| crystal | symmetry | system | functional | remark | result |
|---|---|---|---|---|---|
| Cl1 F6 K2 Pb1 | Fm-3m, cubic | - | TPSS | - | density of states within about 0.2 eV of the Fermi energy 0.847 states/eV per atom |
| Mo2 N4 W1 Zr1 | P2/m, monoclinic | - | r2SCAN | - | density of states within about 0.2 eV of the Fermi energy 0.449 states/eV per atom |
| Nb1 O2 | - | isolated sheet, +1.6% uniaxial strain along the shortest lattice vector, other dimensions fixed | r2SCAN | doubtful: the cells may differ in a second way, such as a distortion that only some of them made, so their differences needn't come from the stated change | density of states within about 0.2 eV of the Fermi energy 0.612 states/eV per atom; E(ε) − E(0) 1.752 meV atom⁻¹; uniaxial membrane stress (negative in compression) 2.861 N/m |
| N3 Nb1 Ta1 V1 | P-6, hexagonal | -3% isotropic strain within the (0001) plane | PBE | doubtful: the k-mesh, or the interpolation on it, may be too coarse | density of states within about 0.2 eV of the Fermi energy 0.212 states/eV per atom |
| Se4 Sn1 Zr1 | Cmmm, orthorhombic | pressure: 1.5 GPa | rev-vdW-DF2 | - | density of states within about 0.2 eV of the Fermi energy 0.257 states/eV per atom |
| Heusler MnCo2Sb | - | - | PBEsol | doubtful | density of states within about 0.2 eV of the Fermi energy 0.546 states/eV per atom; spin polarisation of the electronic states near the Fermi level -16.64 % |
| Ni2 Pd1 Pt1 Si4 | Pm, monoclinic | +2% isotropic strain within the (100) plane | revPBE | - | density of states within about 0.2 eV of the Fermi energy 0.300 states/eV per atom |
| Al6 Co2 Ni1 | P-3m1, trigonal | - | PBE | - | density of states within about 0.2 eV of the Fermi energy 0.613 states/eV per atom |
| GaGe | I-4m2 | - | r2SCAN | - | density of states within about 0.2 eV of the Fermi energy 0.416 states/eV per atom |
| Ca1 O6 Ru2 Sr1 | I-42m, tetragonal | pressure: 8 GPa | PBEsol | - | density of states within about 0.2 eV of the Fermi energy 0.636 states/eV per atom; spin polarisation of the electronic states near the Fermi level -16.08 %; largest on-site spin moment 0.727 μB |
| As2 Os1 Pb1 | R3m, rhombohedral | pressure: 4 GPa | LDA (VWN) | - | density of states within about 0.2 eV of the Fermi energy 0.706 states/eV per atom; average v_F 4.378 10⁵ m/s |
| O4 Si1 W1 | F-43m, cubic | pressure: 1.5 GPa | r2SCAN | - | density of states within about 0.2 eV of the Fermi energy 0.850 states/eV per atom |
| ordered VGe0.5Sn0.5 | P3m1, trigonal | - | LDA | doubtful | density of states within about 0.2 eV of the Fermi energy 0.790 states/eV per atom |
| Te2 Zr1 | - | isolated sheet, under an in-plane biaxial strain of -0.75% | PBEsol | - | density of states within about 0.2 eV of the Fermi energy 0.352 states/eV per atom; E(ε) − E(0) 0.988 meV atom⁻¹; mean in-plane stress (σ_xx + σ_yy)/2 (negative in compression) -0.499 N/m |
| Al5 Cu1 Ni1 | Cm, monoclinic | - | r2SCAN | - | density of states within about 0.2 eV of the Fermi energy 0.317 states/eV per atom |
| ordered Hf0.5Ti0.5N | P-3m1, trigonal | lattice fixed to that of HfMoN2 | r2SCAN | - | density of states within about 0.2 eV of the Fermi energy 0.522 states/eV per atom; average v_F 4.148 10⁵ m/s |
| Co3 Mn2 Ni3 | P4mm, tetragonal | - | SCAN | - | density of states within about 0.2 eV of the Fermi energy 0.611 states/eV per atom; spin polarisation of the electronic states near the Fermi level -45.99 %; largest on-site spin moment 3.604 μB |
| C1 Si1 | P3m1, trigonal | - | optB88-vdW | - | density of states within about 0.2 eV of the Fermi energy 0.166 states/eV per atom |
| Co4 Fe3 Mn1 | Cm, monoclinic | +2.4% (001) biaxial strain, out-of-plane dimension fixed | PBEsol | doubtful | density of states within about 0.2 eV of the Fermi energy 0.939 states/eV per atom; E(ε) − E(0) 17.32 meV atom⁻¹ |
| Pb1 S2 Se2 W1 | P2/m, monoclinic | - | r2SCAN+rVV10 | doubtful | density of states within about 0.2 eV of the Fermi energy 0.272 states/eV per atom |
| Ca1 O6 Sr1 W2 | P4/mmm, tetragonal | - | PBE | - | density of states within about 0.2 eV of the Fermi energy 0.306 states/eV per atom |
| CsCl-type SiRu | Pm-3m | - | optB88-vdW | - | density of states within about 0.2 eV of the Fermi energy 0.143 states/eV per atom |
| Ba2NbTiO6 | P4/mmm | - | SCAN | - | density of states within about 0.2 eV of the Fermi energy 0.204 states/eV per atom |
| Cu1 Ti1 | Pm-3m, cubic | lattice fixed to that of ScCu | r2SCAN | doubtful | density of states within about 0.2 eV of the Fermi energy 0.672 states/eV per atom; spin polarisation of the electronic states near the Fermi level -3.79 % |